First-principles data

Within r²SCAN on HSE06 geometries, the $\mathrm{Ca_{Al}}$–$\mathrm{C_{O}}$ center in corundum (aluminum oxide) (charge -1, spin 1, about C1 symmetry, nucleus: Al with 5 O at 1.86 to 2.01 Å and 1 C at 1.94 Å, 1.94 Å from the atom with the most spin) (remark: the isotropic part lacks core polarization) is found to have a ²⁷Al isotropic hyperfine coupling constant of 22.1 MHz and a b(²⁷Al) = (A$_{∥}$ − A$_{iso}$)/2 of 4.88 MHz.
Within hybrid DFT (HSE06), Hf on Al's site next to a vacancy of N in wurtzite AlN (P63mc) (charge 0, spin 1, about Cs symmetry, nucleus: Al with 3 N at 1.90 to 1.92 Å, 2.92 Å from the atom with the most spin, mean of 2 alike) (remark: the isotropic part lacks core polarization) is found to have a ²⁷Al isotropic hyperfine coupling constant of 99.2 MHz and a b(²⁷Al) = (A$_{∥}$ − A$_{iso}$)/2 of 8.60 MHz.